r2SCAN meta-GGA run on baddeleyite (ZrO2), O vacancy complexed with a Cl atom occupying an O lattice site, O site (3 × Zr, 2.05–2.16 Å), q = +3 finished: Zr Bader charge (one atom, 2.1 Å from the defect center) = 2.58 e, O Bader charge (one atom, 2.4 Å from the defect center) = -1.31 e, O Bader charge (one atom, 2.6 Å from the defect center) = -1.36 e, O Bader charge (one atom, 2.7 Å from the defect center) = -1.34 e, mean Bader charge per atom for 3 Zr atoms lying 2.8 Å from the defect center = 2.62 e, Bader charge of one O atom 3.0 Å from the defect center (lower value of the 2 types at that distance) = -1.38 e